crystal  symmetry  system  functional  work function [eV]
A15 V3Sb  Pm-3n  (221) surface  PBEsol  4.07
HfCoGe  Pnma  (112) surface  r2SCAN  4.33
Ni9As8 (110)  Fm-3m  spin polarisation off  r2SCAN+rVV10  4.71
Hf2TiGe2  P4/mbm  (201) surface  r2SCAN  4.24